Calculated properties

ordered In0.5Ga0.5Te (I4/mcm, No. 140) | DFT-PBEsol | energy relative to the I222 phase -45.89 meV atom⁻¹